Calculated properties

crystal  space group  theory  E_f [eV atom⁻¹]
CoTiN2  C2/m  r²SCAN  -0.86
SbPO4  I41/amd  r²SCAN  -1.89